Computed values

1. Ga$_2$AlB$_3$ in No. 11: r2SCAN mass density 4.70 g/cc, energy relative to competing phases 71 meV/atom, cohesive energy per atom 4.61 eV per atom, total DOS at the Fermi energy 0.15 per eV per atom
2. YAgTeS in No. 156: r2SCAN+rVV10 mass density 5.42 g/cc, cohesive energy per atom 4.57 eV per atom
3. SiB$_{20}$P$_{20}$ in No. 119: r2SCAN mass density 2.96 g/cc, energy relative to competing phases 13 meV/atom, cohesive energy per atom 5.25 eV per atom
4. SnTaO3 in C2: r2SCAN mass density 6.91 g/cc, energy relative to competing phases 108 meV/atom, cohesive energy per atom 6.31 eV per atom, total DOS at the Fermi energy 0.01 per eV per atom
5. Y2ZrGeSe6 in Fdd2, no spin: r2SCAN+rVV10 mass density 5.05 g/cc, cohesive energy per atom 5.05 eV per atom
6. MnAuNbS$_4$ in No. 10: r2SCAN+rVV10 mass density 4.98 g/cc, energy relative to competing phases 127 meV/atom, cohesive energy per atom 4.53 eV per atom, total DOS at the Fermi energy 0.28 per eV per atom
7. NiCr$_3$O$_6$ in No. 2: r2SCAN+U mass density 5.34 g/cc, energy relative to competing phases 28 meV/atom
8. Cu$_2$ZrGeO$_6$ in No. 1: r2SCAN mass density 6.11 g/cc, cohesive energy per atom 5.28 eV per atom
9. Ca3WInAs5 in P-1: r2SCAN mass density 4.97 g/cc, energy relative to competing phases 177 meV/atom, cohesive energy per atom 3.80 eV per atom
10. Li$_8$Ti$_5$Mn$_3$Co$_8$Ge$_8$ in No. 217: r2SCAN mass density 6.48 g/cc, energy relative to competing phases 82 meV/atom, cohesive energy per atom 3.95 eV per atom, total DOS at the Fermi energy 0.24 per eV per atom
11. WBeB in I41md: r2SCAN mass density 12.20 g/cc, energy relative to competing phases 89 meV/atom, cohesive energy per atom 6.24 eV per atom, total DOS at the Fermi energy 0.31 per eV per atom
12. GeSiSe4 in P2221: r2SCAN+rVV10 mass density 4.39 g/cc, energy relative to competing phases 1 meV/atom, cohesive energy per atom 3.68 eV per atom
13. Cu$_3$Zn$_3$In in No. 11: r2SCAN mass density 8.21 g/cc, energy relative to competing phases 24 meV/atom, cohesive energy per atom 2.73 eV per atom, total DOS at the Fermi energy 0.25 per eV per atom
14. Pb$_3$Cu$_3$(PO$_4$)$_4$ in No. 15: r2SCAN+rVV10 mass density 5.73 g/cc, energy relative to competing phases 1 meV/atom, cohesive energy per atom 5.04 eV per atom
15. AlMo$_3$O$_6$ in No. 148: r2SCAN mass density 6.76 g/cc, cohesive energy per atom 5.95 eV per atom, total DOS at the Fermi energy 0.036 per eV per atom
16. BaLa$_3$As$_3$S in No. 129: r2SCAN mass density 5.51 g/cc, energy relative to competing phases 20 meV/atom, cohesive energy per atom 5.14 eV per atom
17. VOF in Pmn21: r2SCAN+U mass density 4.33 g/cc, energy relative to competing phases -30 meV/atom [experimental value: VOF (rutile, P42/mnm): density = 4.46 g/cm³ (directly observed density)]
18. Lu$_4$FeSbO$_{10}$ in No. 6: r2SCAN+U mass density 8.64 g/cc, energy relative to competing phases 28 meV/atom
19. Ti7Mn8Ga in Pm-3m: PBEsol mass density 6.85 g/cc, energy relative to competing phases 77 meV/atom, total DOS at the Fermi energy 0.88 per eV per atom
20. Zr2O3(CO3) in C2/m: r2SCAN+rVV10 mass density 4.20 g/cc, energy relative to competing phases 123 meV/atom, cohesive energy per atom 6.96 eV per atom
21. Cu$_4$SnO$_4$ in No. 123: r2SCAN+rVV10 mass density 6.69 g/cc, energy relative to competing phases 294 meV/atom, cohesive energy per atom 4.20 eV per atom, total DOS at the Fermi energy 0.25 per eV per atom
22. LiAl(CO$_3$)$_2$·10H$_2$O in No. 2: r2SCAN+rVV10 mass density 1.81 g/cc, cohesive energy per atom 4.14 eV per atom
23. Gd$_2$VO$_5$ in No. 15: r2SCAN+U mass density 6.34 g/cc, energy relative to competing phases 64 meV/atom
24. Mg$_2$GeO$_4$ in No. 65, NSP calculation: r2SCAN+U mass density 4.23 g/cc [experimental value: Mg2GeO4 (olivine, Pnma): density = 4.029 g/cm³ (single crystal, 298 K)]